At the r²SCAN level, Ru solute atom at the [001] symmetric tilt Σ5 (310) grain boundary in face-centred cubic Cu (lowest-energy site, one solute atom per 0.81 nm²) shows a smallest Ru-Cu spacing around the Ru solute of 2.62 Å, a Bader charge of solute Ru of -0.04 e, a Hirshfeld-partitioned magnetic moment of solute Ru of 1.20 μ_B and a ruthenium solute atomic volume from Voronoi analysis of 14.3 Å³.